{"formula": "monoclinic YBa2F7", "sg": "P21/c", "case": "temp. 300 K", "xc": "r²SCAN", "intragrain lattice thermal conductivity along a for a grain size of 100 nm [W m⁻¹ K⁻¹]": 1.1, "b-axis lattice thermal conductivity of a single 100 nm grain [W m⁻¹ K⁻¹]": 1.1, "κ_L ∥ c (within one 100 nm grain) [W m⁻¹ K⁻¹]": 1.2}